- Sn2GeSiO8 [I-4]: DFT (PBE) (remark: doubtful) hole mass (harmonic mean over directions) 0.852 m_e
- Hf4S5Se3 [Cm]: DFT (PBEsol) volume 23.0 Å³ per atom